Simulation summary

1. reaction HfCp2* → Hf(Cp)* + (Cp)* on Si-terminated HfSi(210) (axes b < c < a): rev-vdW-DF2 (remark: this method puts whole depositions too far uphill) reaction energy at infinite separation of the adsorbed species -0.28 eV
2. Mo(110) (clean), band of the symmetric W-F stretch of F bonded to Mo and W (one mode per cell) at the reacting site before the step WF4* → WF3* + F* (earlier: WF6 dissociates at its bond to F, then the fragment gives F to the face), in-plane cell area of 1.1 nm²: rev-vdW-DF2 average bond length for the stretching mode 1.977 Å